Computed values

Calculations on RhPd4Zn5 (P4/mmm) with PET-OMAD-S (machine-learned potential) yield an elastic modulus C11 of 160.1 GPa, an elastic modulus C12 of 164.6 GPa, an elastic modulus C13 of 141.1 GPa, an elastic modulus C33 of 194.4 GPa and an elastic modulus C44 of 87.52 GPa.